Simulation summary

We ran DFT-PBEsol on a neutral missing oxygen atom in tetragonal Ba2WAlO6 (space group I4/mmm, no. 139) (30-atom cell) and found that its density of states N(E) averaged over approximately EF ± 0.4 eV is 0.464 states/eV per atom.
We ran MACE-MPA-0 (machine-learned potential) on a (10-10) slab of hexagonal Sc3Pt2Ga3 (space group P-62m, no. 189) (18.3 Å film) and found that its surface energy γ is 1.42 J/m².
When a (001) slab of tolovkite (IrSbS) (space group P213, no. 198) (12.1 Å film) is calculated with TASK, the ionization potential is 4.91 eV.
We ran MACE-MPA-0 (machine-learned potential) on a neutral missing cobalt atom (site 2 of 3) in orthorhombic Co5Ga3 (space group Cmmm, no. 65) (32-atom cell, Co-rich) and found that its ΔEf is 0.55 eV.
We ran DFT-HSE06 on a (100) slab of tetragonal MgCo2B2 (space group I4/mmm, no. 139) (6.9 Å film) and found that its calculated VBM–CBM gap is 0.00 eV.
When monoclinic Sc3Au2Al2Zn2 (space group Cm, no. 8) is calculated with LDA (VWN), the calculated VBM–CBM gap is 0.00 eV.
We ran DFT-PBEsol on a neutral missing germanium atom in trigonal Ti3Mo3Ge2Si (space group P31m, no. 157) (27-atom cell) and found that its density of states N(E) averaged over approximately EF ± 0.4 eV is 0.741 states/eV per atom.
When cubic MnRh2Al (space group Fm-3m, no. 225) is calculated with DFT-PBEsol, the unit-cell parameter a is 5.959 Å, the density is 9.031 g/cc, the mean NN distance is 2.580 Å and the Al–neighbour distance averaged over the 8 closest atoms is 2.580 Å. Measurements on it find a = 6.022 Å (L2_1 Heusler).
When cubic Cs2KCrBr6 (space group Fm-3m, no. 225) is calculated with r²SCAN+rVV10 (remark: doubtful), the mh* (harmonic average over directions) is 1.756 m0.
We ran DFT-r2SCAN on a neutral missing sodium atom in hexagonal Na3Ca3AlSb4 (space group P63mc, no. 186) (44-atom cell) and found that its average outward displacement of the defect's nearest neighbors is -0.065 Å and its largest displacement of a host atom is 0.243 Å.
We ran AM05 on arsenic at the titanium position (next to 10 Pd and 4 Ti) in tetragonal Ti3Pd5 (space group P4/mmm, no. 123) (16.7% As) and found that its density of states N(E) averaged over approximately EF ± 0.4 eV is 0.775 states/eV per atom.
We ran DFT-HSE06 on a neutral missing cobalt atom (next to 6 Al and 2 Ti) in orthorhombic TiCo6Al5 (space group Cmmm, no. 65) (36-atom cell, from the pure elements) (remark: doubtful: it includes the strain energy of another functional's geometry) and found that its ΔEf is 0.47 eV.
We ran DFT-r2SCAN on tetragonal LaPtInGa2 (space group P4/nmm, no. 129) and found that its calculated VBM–CBM gap is 0.00 eV.
When orthorhombic Y3AsS2 (space group Immm, no. 71) is calculated with HSEsol, the calculated VBM–CBM gap is 0.00 eV.
When a freestanding sheet of monoclinic MnIrCl6 (space group C2, no. 5) (1 layer) is calculated with DFT (LDA) (remark: doubtful: the cells may differ in a second way, such as a distortion that only some of them made, so their differences needn't come from the stated change), the cleavage energy is 0.20 J/m².
We ran DFT-PBEsol on a neutral hafnium-on-zirconium antisite defect in rhombohedral Hf2ZrCr2N5 (space group R-3m, no. 166) (40-atom cell, from the pure elements) and found that its ΔEf is 0.13 eV.
We ran DFT (LDA) on a (11-20) slab of rhombohedral SrAu3 (space group R-3m, no. 166) (9.3 Å film) and found that its workfunction is 4.55 eV.
We ran DFT-HSE06 on a (111) slab of cubic Ra2Si (space group Fm-3m, no. 225) (9.3 Å film) (remark: doubtful: the gap is so narrow that the bands may be crossed or inverted) and found that its calculated VBM–CBM gap is 0.07 eV.
We ran mTASK on a (311) slab of L12 TiPt3 (space group Pm-3m, no. 221) (7.1 Å film) and found that its density of states N(E) averaged over approximately EF ± 0.2 eV is 0.571 states/eV per atom.
We ran DFT-PBEsol on Sr2Ca3Bi2O2 (space group P-4m2) and found that its longitudinal sound velocity vl (polycrystalline) is 4.054 km/s, its speed of sound (shear waves, polycrystal) is 2.300 km/s and its θD from elastic constants is 258.4 K.
When a sheet of HfTaS3Se (space group Pm) (3 layers) is calculated with rVV10, the density of states N(E) averaged over approximately EF ± 0.2 eV is 0.405 states/eV per atom.
We ran HSE06+D3 on a freestanding sheet of monoclinic InSbSe (space group Cm, no. 8) (1 layer) and found that its mean NN distance is 2.695 Å, its vertical distance between the top and bottom atoms is 4.226 Å, its unit-cell parameter a is 4.064 Å and its cell parameter along the b axis is 6.855 Å.
When the (100) surface of La4GeSb (space group P21/m) (12.2 Å film) is calculated with DFT-HSE06, the density of states N(E) averaged over approximately EF ± 0.2 eV is 0.601 states/eV per atom.
We ran HISS on a (100) slab of orthorhombic Cu2SiSe3 (space group Cmc21, no. 36) (17.2 Å film) (remark: doubtful: it includes the strain energy of another functional's geometry) and found that its surface energy γ is 0.18 J/m².
When rhombohedral In4AlN2As3 (space group R3m, no. 160) is calculated with DFT-PBEsol, the K0 is 75 GPa.
When indium at the magnesium position in rhombohedral SrMg2Cu2Sn2 (space group R-3m, no. 166) (1 in 8) is calculated with SG4, the density of states N(E) averaged over approximately EF ± 0.4 eV is 0.268 states/eV per atom.
We ran DFT-HSE06 on a neutral missing zinc atom in monoclinic SrZnC2N4 (space group P21/m, no. 11) (32-atom cell, from the pure elements) (remark: doubtful: it includes the strain energy of another functional's geometry) and found that its ΔEf is 5.34 eV.
When a (001) thin film of MoRu6 (about 12 Å thick ({210} on the underlying cubic axes), with Fe for the outermost Ru) is calculated with DFT-PBEsol, the density of states N(E) averaged over approximately EF ± 0.2 eV is 1.129 states/eV per atom, the spin polarization near EF is -11.49 % and the largest local spin magnetic moment μ_spin is 2.536 μ_B.
We ran WC on orthorhombic InCdBr3 (space group Pnma, no. 62) and found that its calculated VBM–CBM gap is 1.91 eV.
When a (110) slab of cubic TiNb2Mo (space group Fm-3m, no. 225) (9.1 Å film) is calculated with HISS, the calculated VBM–CBM gap is 0.00 eV.
We ran DFT-r2SCAN on a (10-10) slab of trigonal Rb2LiRhBr6 (space group P-3m1, no. 164) (12.6 Å film) and found that its electron affinity is 3.74 eV.
When monoclinic RbInP (space group C2/m, no. 12) is calculated with DFT-PBEsol, the ΔEf is -0.38 eV atom⁻¹.